| Crystal | System | Functional | Remark | In 1s XPS binding energy shift (initial-state approximation) referenced to the mean of all In sites in the defect-free film [eV] | In 1s binding energy shift in the initial-state approximation, relative to the same atom without the defect [eV] |
|---|---|---|---|---|---|
| amorphous indium zinc oxide with an atomic In:Zn ratio of 5:1 | In atom (bonded to 5 O; 2.82 Å from the defect) at an O vacancy with one H 2.8 Å away (charge -1; as H on metal; the missing O was bonded to 3 In; the metals nearest to the vacant site are In at 1.5 Å, In at 1.9 Å, In at 2.3 Å, In at 2.8 Å and In at 3.4 Å) | r2SCAN meta-GGA | not checked against measurements; a learned potential made the glass; metals trap two of the electrons, and in HSE06 such forms are almost never as stable as charge +1; without the cell's charged background, about 0.2 eV higher per unit of positive charge; with the core hole its sign may differ | -0.01 | -0.14 |
| amorphous InGaZnO4 of low density (5.24 g/cm³) | In atom (bonded to 6 O; 3.35 Å from the defect) at an O vacancy holding one H (charge -1; as H on metal; the missing O was bonded to 2 In and 1 Zn; nearest metals In at 1.5 Å, In at 1.8 Å, Zn at 2.1 Å, Ga at 3.3 Å and Zn at 3.5 Å) | r2SCAN meta-GGA | not checked against measurements; a learned potential made the glass; it may ionize in a larger cell; metals trap two of the electrons, and in HSE06 such forms are almost never as stable as charge +1; without the cell's charged background, about 0.2 eV higher per unit of positive charge; with the core hole its sign may differ | -0.11 | 0.03 |
| In-Ga-Zn oxide (amorphous, 3:2:1 metal atomic ratio) | In atom (bonded to 6 O; 3.65 Å from the defect) (the higher in shift of 2 such) at interstitial H (charge -1; as H on metal; nearest metals Ga at 1.6 Å, Ga at 2.9 Å, In at 3.0 Å, Zn at 3.5 Å and Ga at 3.5 Å) | r2SCAN meta-GGA | not checked against measurements; a learned potential made the glass; usually not the lowest form at this charge; without the cell's charged background, about 0.2 eV higher per unit of positive charge; with the core hole its sign may differ | -0.21 | -0.04 |
| amorphous indium gallium oxide with an atomic In:Ga ratio of 3:1 | In atom (bonded to 4 O and 1 H; to 5 O without the defect; 1.89 Å from the defect) at an O vacancy holding one H (charge -1; as H on metal; the missing O was bonded to 3 In and 1 Ga; nearest metals In at 1.9 Å, In at 2.0 Å, Ga at 2.1 Å, In at 2.7 Å and Ga at 3.7 Å) | r2SCAN meta-GGA | not checked against measurements; a learned potential made the glass; it may ionize in a larger cell; metals trap two of the electrons, and in HSE06 such forms are almost never as stable as charge +1; without the cell's charged background, about 0.2 eV higher per unit of positive charge; with the core hole its sign may differ | 0.29 | 0.32 |
| amorphous In-Ga-Zn oxide (In:Ga:Zn = 2:3:1) | In atom (bonded to 6 O; 3.90 Å from the defect) at an O vacancy holding one H (charge -1; as H on metal; the missing O was bonded to 2 In, 1 Ga and 1 Zn; nearest metals In at 1.7 Å, Zn at 2.2 Å, Ga at 2.3 Å, In at 3.1 Å and Ga at 3.4 Å) | r2SCAN meta-GGA | not checked against measurements; a learned potential made the glass; it may ionize in a larger cell; metals trap two of the electrons, and in HSE06 such forms are almost never as stable as charge +1; without the cell's charged background, about 0.2 eV higher per unit of positive charge; with the core hole its sign may differ | 0.04 | -0.04 |
| amorphous In-Ga oxide (In:Ga = 1:5) | In atom (bonded to 6 O; 2.54 Å from the defect) at interstitial H (charge +1; as a hydroxyl; nearest metals Ga at 2.3 Å, Ga at 2.5 Å, In at 2.5 Å, Ga at 2.6 Å and Ga at 3.0 Å) | r2SCAN meta-GGA | not checked against measurements; a learned potential made the glass; without the cell's charged background, about 0.2 eV higher per unit of positive charge; with the core hole its sign may differ | -0.25 | -0.07 |
| amorphous indium gallium oxide with an atomic In:Ga ratio of 2:1 | In atom (bonded to 6 O; 3.88 Å from the defect) at an O vacancy (charge 0; the missing O was bonded to 1 In and 2 Ga; nearest metals In at 1.5 Å, Ga at 1.9 Å, In at 3.2 Å, Ga at 3.2 Å and Ga at 3.4 Å) | r2SCAN meta-GGA | not checked against measurements; a learned potential made the glass; includes a lasting rearrangement of the glass; with the core hole its sign may differ | -0.14 | -0.05 |
| In-Ga-Zn oxide (amorphous, 1:4:1 metal atomic ratio) | In atom (bonded to 5 O; 3.82 Å from the defect) at an O vacancy holding two H (charge 0; as two H on metals; the missing O was bonded to 1 In, 1 Ga and 2 Zn; nearest metals Zn at 1.9 Å, Zn at 2.0 Å, In at 2.2 Å, Ga at 2.3 Å and Ga at 3.6 Å) | r2SCAN meta-GGA | not checked against measurements; a learned potential made the glass; includes a lasting rearrangement of the glass; with the core hole its sign may differ | -0.41 | 0.03 |
| amorphous In-Ga-Zn oxide (In:Ga:Zn = 3:1:2) | In atom (bonded to 6 O; 2.76 Å from the defect) at interstitial H (charge -1; as H on metal; nearest metals In at 1.8 Å, Zn at 2.0 Å, Ga at 2.7 Å, In at 2.8 Å and Zn at 2.9 Å) | r2SCAN meta-GGA | not checked against measurements; a learned potential made the glass; usually not the lowest form at this charge; includes a lasting rearrangement of the glass; without the cell's charged background, about 0.2 eV higher per unit of positive charge; with the core hole its sign may differ | -0.04 | 0.01 |
| amorphous indium zinc oxide with an atomic In:Zn ratio of 1:5 | In atom (with a share of the trapped electrons; neighbours O at 2.06, 2.15 and 2.33 Å; nearest metal Zn at 2.61 Å; 5.18 Å from the defect) at interstitial H (charge -1; as a hydroxyl; nearest metals Zn at 2.3 Å, Zn at 2.3 Å, Zn at 2.5 Å, Zn at 2.5 Å and In at 2.6 Å) | r2SCAN meta-GGA | not checked against measurements; a learned potential made the glass; it may ionize in a larger cell; metals trap two of the electrons, and in HSE06 such forms are almost never as stable as charge +1; without the cell's charged background, about 0.2 eV higher per unit of positive charge; with the core hole its sign may differ | 0.07 | 0.08 |
| In-Ga-Zn oxide (amorphous, 3:1:1 metal atomic ratio) | In atom (bonded to 5 O; to 6 O without the defect; 2.56 Å from the defect) at an O vacancy with one H 2.7 Å away (charge -1; as H on metal; the missing O was bonded to 4 In; the metals nearest to the vacant site are In at 1.9 Å, In at 2.3 Å, In at 2.6 Å, In at 2.7 Å and In at 2.8 Å) | r2SCAN meta-GGA | not checked against measurements; a learned potential made the glass; it may ionize in a larger cell; metals trap two of the electrons, and in HSE06 such forms are almost never as stable as charge +1; without the cell's charged background, about 0.2 eV higher per unit of positive charge; with the core hole its sign may differ | 0.21 | 0.10 |
| amorphous indium gallium oxide with an atomic In:Ga ratio of 1:2 | In atom (bonded to 5 O; to 6 O without the defect; 3.38 Å from the defect) at interstitial H (charge -1; as a hydroxyl; nearest metals Ga at 2.5 Å, In at 2.7 Å, Ga at 3.1 Å, In at 3.2 Å and Ga at 3.2 Å) | r2SCAN meta-GGA | not checked against measurements; a learned potential made the glass; the structure isn't a minimum in HSE06; metals trap two of the electrons, and in HSE06 such forms are almost never as stable as charge +1; includes a lasting rearrangement of the glass; without the cell's charged background, about 0.2 eV higher per unit of positive charge; with the core hole its sign may differ | 0.09 | 0.28 |
| In-Ga-Zn oxide (amorphous, 4:1:1 metal atomic ratio) | In atom (bonded to 5 O; 3.34 Å from the defect) at interstitial H (charge +1; as a hydroxyl; nearest metals Ga at 2.7 Å, Ga at 2.7 Å, In at 2.8 Å, In at 2.8 Å and In at 3.0 Å) | r2SCAN meta-GGA | not checked against measurements; a learned potential made the glass; without the cell's charged background, about 0.2 eV higher per unit of positive charge; with the core hole its sign may differ | 0.43 | 0.07 |
| amorphous In-Ga-Zn oxide (In:Ga:Zn = 1:1:4) | In atom (bonded to 5 O; to 6 O without the defect; 3.07 Å from the defect) at an O vacancy (charge 0; the missing O was bonded to 2 In and 2 Zn; nearest metals In at 1.5 Å, Zn at 1.8 Å, Zn at 2.2 Å, Ga at 3.0 Å and In at 3.1 Å) | r2SCAN meta-GGA | not checked against measurements; a learned potential made the glass; with the core hole its sign may differ | 0.24 | 0.43 |
| In2O3 with an amorphous structure | In atom (bonded to 5 O; 3.96 Å from the defect) at an O vacancy (charge +2; the missing O was bonded to 4 In; nearest metals In at 2.1 Å, In at 2.1 Å, In at 2.6 Å, In at 3.0 Å and In at 3.5 Å) | r2SCAN meta-GGA | not checked against measurements; a learned potential made the glass; without the cell's charged background, about 0.2 eV higher per unit of positive charge; with the core hole its sign may differ | -0.07 | 0.02 |
| In-Ga-Zn oxide (amorphous, 2:1:1 metal atomic ratio) | In atom (neighbours O at 2.08, 2.11, 2.12, 2.13 and 2.17 Å; nearest metal Zn at 2.96 Å; 2.32 Å from the defect) at an O vacancy (charge +2; the missing O was bonded to 2 In and 1 Ga; nearest metals In at 2.0 Å, In at 2.3 Å, Ga at 2.5 Å, In at 3.1 Å and In at 3.4 Å) | r2SCAN meta-GGA | not checked against measurements; a learned potential made the glass; includes a lasting rearrangement of the glass; without the cell's charged background, about 0.2 eV higher per unit of positive charge; with the core hole its sign may differ | 0.20 | 0.71 |
| amorphous In-Zn oxide (In:Zn = 1:2) | In atom (bonded to 5 O; to 6 O without the defect; 2.32 Å from the defect) at an O vacancy holding one H (charge +1; as H on metal; the missing O was bonded to 1 In and 3 Zn; nearest metals Zn at 1.9 Å, Zn at 2.0 Å, In at 2.3 Å, Zn at 2.6 Å and Zn at 3.4 Å) | r2SCAN meta-GGA | not checked against measurements; a learned potential made the glass; without the cell's charged background, about 0.2 eV higher per unit of positive charge; with the core hole its sign may differ | 0.13 | 0.36 |
| amorphous In-Ga-Zn oxide (In:Ga:Zn = 1:2:1) | In atom (bonded to 5 O; 2.63 Å from the defect) at interstitial H (charge -1; as a hydroxyl; nearest metals In at 2.6 Å, In at 2.6 Å, Ga at 2.7 Å, Ga at 2.8 Å and Ga at 3.0 Å) | r2SCAN meta-GGA | not checked against measurements; a learned potential made the glass; metals trap two of the electrons, and in HSE06 such forms are almost never as stable as charge +1; includes a lasting rearrangement of the glass; without the cell's charged background, about 0.2 eV higher per unit of positive charge; with the core hole its sign may differ | -0.07 | 0.26 |
| amorphous In-Ga-Zn oxide (In:Ga:Zn = 2:1:3) | In atom (with a share of the trapped electrons; neighbours O at 2.09, 2.14, 2.16 and 2.54 Å; nearest metal Zn at 2.52 Å; 1.72 Å from the defect) at an O vacancy (charge 0; the missing O was bonded to 3 In and 1 Zn; nearest metals In at 1.7 Å, Zn at 1.9 Å, In at 2.5 Å, In at 2.6 Å and In at 3.2 Å) | r2SCAN meta-GGA | not checked against measurements; a learned potential made the glass; includes a lasting rearrangement of the glass; with the core hole its sign may differ | -0.07 | 0.27 |
| amorphous In-Zn oxide (In:Zn = 2:1) | In atom (bonded to 4 O; 3.10 Å from the defect) at interstitial H (charge -1; as H on metal; nearest metals Zn at 1.7 Å, In at 2.0 Å, Zn at 2.5 Å, In at 3.1 Å and In at 3.3 Å) | r2SCAN meta-GGA | not checked against measurements; a learned potential made the glass; usually not the lowest form at this charge; includes a lasting rearrangement of the glass; without the cell's charged background, about 0.2 eV higher per unit of positive charge; with the core hole its sign may differ | 0.36 | 0.02 |
| In-Ga-Zn oxide (amorphous, 5:1:3 metal atomic ratio) | In atom (bonded to 6 O; 2.56 Å from the defect) at an O vacancy (charge +2; the missing O was bonded to 3 In and 1 Zn; nearest metals Zn at 2.2 Å, In at 2.4 Å, In at 2.5 Å, In at 2.6 Å and In at 3.0 Å) | r2SCAN meta-GGA | not checked against measurements; a learned potential made the glass; without the cell's charged background, about 0.2 eV higher per unit of positive charge; with the core hole its sign may differ | 0.31 | 0.12 |
| amorphous indium gallium oxide with an atomic In:Ga ratio of 1:1 | In atom (bonded to 5 O; 2.67 Å from the defect) at an O vacancy (charge +2; the missing O was bonded to 3 In; nearest metals In at 2.7 Å, In at 2.7 Å, Ga at 2.8 Å, In at 2.9 Å and In at 3.2 Å) | r2SCAN meta-GGA | not checked against measurements; a learned potential made the glass; without the cell's charged background, about 0.2 eV higher per unit of positive charge; with the core hole its sign may differ | 0.26 | 0.29 |
| In-Ga-Zn oxide (amorphous, 5:1:6 metal atomic ratio) | In atom (bonded to 5 O; 3.78 Å from the defect) at an O vacancy holding one H (charge -1; as H on metal; the missing O was bonded to 4 Zn; nearest metals Zn at 1.8 Å, Zn at 1.9 Å, Zn at 2.1 Å, Zn at 2.1 Å and Ga at 3.5 Å) | r2SCAN meta-GGA | not checked against measurements; a learned potential made the glass; it may ionize in a larger cell; metals trap two of the electrons, and in HSE06 such forms are almost never as stable as charge +1; without the cell's charged background, about 0.2 eV higher per unit of positive charge; with the core hole its sign may differ | -0.08 | -0.51 |